First-principles data

Compound, Case, Method, Remark, Result
W at the Σ7 (321)[-111] symmetric tilt grain boundary in fcc Cu, one solute atom per 0.96 nm², r2SCAN meta-GGA, not checked against measurements, "segregation energy to the free surface, referenced to a substitutional solute in bulk Cu, without solute migration to another surface site after cleavage (negative favours segregation) 0.48 eV"
interfacial La in the Cu(111)/N-TiN(111) coincidence interface (N-terminated TiN), "areal solute density 1/0.66 nm⁻², commensurate 4:3 surface cells, θ = 30°, ε(TiN) = -2.4%, -2.4%", r2SCAN meta-GGA, "not checked against measurements; an idealized interface, with no sites tried inside the TiN; may depend strongly on the coverage; the two sides sheared, so it depends on the coverage", "surface segregation energy, substitutional solute in bulk Cu to the Cu fracture surface, negative if bound -3.28 eV"
Cu(111)/Si-terminated 3C-SiC(111) coincidence interface containing Ge, "areal solute density 1/0.72 nm⁻², commensurate 13:9 surface cells, θ = 13.9°, ε(SiC) = -1.4%, -1.4%", r2SCAN meta-GGA, "not checked against measurements; an idealized interface, with no sites tried inside the SiC; the conductor would break within itself first; includes a transfer of charge that parted faces wouldn't have", solute segregation energy to the free SiC fracture surface relative to a substitutional site in bulk Cu (negative if bound) -1.46 eV